Simulation summary

* intermetallic AgAu4Zn2Al (space group R-3m): r²SCAN resistivity × MFP, worst axis 11.1 ×10⁻¹⁶ Ω m²